H atom loss from gaseous HNiPr₂ to form NiPr₂, parent molecule: diisopropylamine by PBE0-D3(BJ)//ωB97X-D3(BJ) (remark: not checked against measurements) => 0 K bond dissociation energy 3.81 eV
free pair of neutral nitrogen and selenium atoms, lowest electronic state found, head-on collision, by centre-of-mass energy by scalar-relativistic r2SCAN (remark: not checked against measurements) => minimum approach distance at an energy of 1000 eV 0.3934 angstrom, minimum approach distance at an energy of 3000 eV 0.2475 angstrom
the aqueous equilibrium [Ba(H2O)9]²⁺ + F⁻ ⇌ [BaF(H2O)7]⁺ + 2 H2O by ωB97M-V/SMD//B3LYP-D4 with no outer waters (remark: this method missed its lab check; the method's mean absolute error on like measurements is 8.1 log units) => log10 of the association constant at 25 °C 11.2, ΔrG⦵(25 °C) -64.2 kJ mol⁻¹
sixfold-coordinated site on ScF₃(100), reaction Sc* + 3 F* + Al(CH3)3(g) → Sc vacancy + ScF2(CH3)(g) + AlF(CH3)2(g) at a top Sc atom (originally bonded to 6 F), 1.62 nm² cell by RPBE//r2SCAN+rVV10 (remark: r2SCAN+rVV10 missed its lab check on which materials etch; includes a rearrangement of the surface; the vacancy's form may be peculiar to r2SCAN+rVV10) => energy of the overall reaction per atom removed 4.71 eV
the aqueous cleavage of the Si-Si bond of Si(OH)3-SiH3 (a cluster model of silicon) by F⁻, 3 further explicit waters, etchant at 1 mol/L, associative path by ωB97M-V/C-PCM//B3LYP-D4 (remark: this method missed its lab check) => complexation free energy at 25 °C (reactant complex minus separated reactants) 4.3 kJ mol⁻¹, relative Gibbs energy of TS1 (Si-F formation, 25 °C, separated reactants taken as zero) 35.3 kJ mol⁻¹, Gibbs energy change from the separated reactants to the first intermediate (adduct) at 25 °C 19.3 kJ mol⁻¹, Gibbs free energy of TS2 (Si–Si bond cleavage) relative to the separated reactants at 25 °C 39.3 kJ mol⁻¹, ΔG(separated reactants → Int2) at 25 °C, with the bond cleaved and a new substituent on the central atom 8.3 kJ mol⁻¹, Gibbs free energy change at 25 °C from the isolated reactants to the third transition state (transfer of hydrogen) 12.8 kJ mol⁻¹
an N dangling bond (backed by three Ga) near the interface of Al2O3 on GaN(0001), 1.1 Å into the GaN from interface 2, the N face, (000-1), of GaN against Al2O3, total charge +1, reaction: among the atoms of N-H + H on an anion, a step that breaks N-H and O-H and forms N-H, Al-O and O-H by r2SCAN meta-GGA (remark: one path at one site in one model; a more direct path may be much lower; the reactants have a lower arrangement; not checked against measurements) => ΔE‡ (forward) 0.85 eV
the reaction SiH* → H* + Si* on Mo(110) precovered with 10.7 O per nm², 1.12 nm² cell by harmonic transition-state theory on r2SCAN+rVV10//rev-vdW-DF2 (remark: the same calculation in rev-vdW-DF2 missed its lab check on clean surfaces' barriers; the layer rearranges into a lower form than its reference; the layer has a lower arrangement that the search missed; the barrier may be far too high, as the path may not begin at the reactant's lowest pose; the layer rearranges into a higher form than its reference, and a lower one may exist; the saddle is mainly another motion than the bond's breaking) => log10 kb (s⁻¹ per site, unit coverages) at 300 °C 9.3
gas-phase dissociation [(CuH)2]⁻ → CuH⁻ + CuH by ωB97M-V//ωB97X-D3(BJ) (remark: not checked against measurements) => fragmentation energy at 0 K 2.22 eV
OH* dissociation into H* and O* on CH₃C-covered Rh(111) (CH₃C coverage 6.0 nm⁻²), 1.01 nm² cell by harmonic transition-state theory on rev-vdW-DF2 (remark: this method missed its lab check on clean surfaces' barriers) => base-10 logarithm of the forward reaction rate constant in s⁻¹ at 200 °C 4.8, base-10 logarithm of the forward reaction rate constant in s⁻¹ at 300 °C 6.3, base-10 logarithm of the forward reaction rate constant in s⁻¹ at 400 °C 7.3, log10 kb (s⁻¹ per site, unit coverages) at 300 °C 3.9
dissociation of adsorbed CH₂OH into adsorbed CHOH and H on Co(0001) by rev-vdW-DF2 => length of the breaking C-H bond in the transition state 1.53 angstrom, absolute value of the transition-state imaginary frequency, frozen slab 767 cm^-1, net charge on the adsorbate at the saddle point (Bader partitioning) -0.34 e, ZPE difference between transition state and initial state -0.15 eV
amorphous 4:2:3 indium-gallium-zinc oxide, Ga atom (neighbours O at 1.80, 1.83, 1.85 and 1.86 Å; nearest metal Ga at 2.97 Å), defect-free, quenched sample 5 by r2SCAN ΔSCF (remark: not checked against measurements; a learned potential made the glass) => Ga 2p BE shift vs. mean Ga BE of the defect-free film -0.59 eV
gaseous As(O)H2⁺, singlet, cation of: dihydridooxoarsenic by ωB97X-D3(BJ) => As–O interatomic distance 1.578 angstrom, arsenic–hydrogen distance (centre to ligand) 1.503 angstrom, H–As–H angle 117 degrees, θ(H–As–O) 121 degrees